First-principles data

## LaAlF₆ (space group R-3, no. 148)
DFT-PBEsol results
remark: doubtful
hole effective mass (harmonic mean over directions): 6.852 mₑ

## Mg2H2O3 (space group P-3m1), -1% uniaxial strain along [11-20]
r2SCAN+D3(BJ)-ATM results
strain energy Es: 0.539 meV per atom
uniaxial stress (tension positive): -2.078 GPa

## TiNi₅ (space group Cmmm, no. 65), -3% [001] uniaxial strain, lateral dimensions fixed
DFT (r2SCAN) results
wavenumber of the lowest-lying optical phonon at the Brillouin zone centre (negative if imaginary): 182.2 cm⁻¹

## RbSrSb (space group P4/nmm, no. 129)
HLE17 results
average electron effective mass: 0.28 mₑ

## Cd₂SnSe₂S₂ (space group Fmm2, no. 42)
r2SCAN50 results
computed Eg: 4.65 eV

## Sc₄CB (space group P2/m, no. 10)
optB86b-vdW results
remark: doubtful: it includes the strain energy of another functional's geometry
heat of formation: -0.27 eV per atom

## CdMg₅S₄Te₂ (space group P3m1, no. 156)
DFT-PBEsol results
average electron effective mass: 0.22 mₑ

## Cd4HgSeTe4 (space group I-4), +1.2% uniaxial strain along [110]
DFT (r2SCAN) results
strain energy Es: 0.491 meV per atom
uniaxial stress (tension positive): 0.391 GPa

## Sn4Te5 (space group I4/m)
DFT (r2SCAN) results
computed Eg: 0.00 eV

## ZrTiSi₂ (space group Pmn2₁, no. 31)
DFT (LDA) results
near-Fermi-level density of states (DOS, window half-width ≈ 0.2 eV): 0.312 states/eV per atom

## Sr3Al2P4 (space group C2/c)
r2SCAN+D3(BJ)-ATM results
average ε∞: 7.273
n_avg (long-wavelength limit, mean over directions): 2.697

## delta-Pd2Al3 (space group P-3m1), +2% biaxial strain in the (11-20) plane
DFT-PBEsol results
remark: without LO-TO splitting
ω_max(Γ): 328 cm⁻¹